Simulation summary

Formula  Symmetry  System  Method  Remark  Result
Ga₂Si₂O₇  No. 14  antisite Ga on the Si sublattice  r2SCAN with HSE06 band edges  further charges may be stable  spectral width of the emission at room temperature (e⁻ capture, initial q = 0) 0.76 eV
rubidium yttrium sulfide (RbYS₂)  No. 166  Zr substituting for Y  r2SCAN+rVV10 with HSE06 band edges  further charges may be stable  full width at half maximum of the emission band at room temperature for hole capture at charge 0 0.35 eV
2H-MoTe2  P63/mmc  Mo on Te's site  HSE  further charges may be stable  full width at half maximum of the emission band at room temperature for hole capture at charge -1 0.22 eV
Ca3WO6  R-3  Sm on Ca's site  r2SCAN with HSE06 band edges  further charges may be stable  full width at half maximum of the emission band at room temperature for hole capture at charge 0 0.68 eV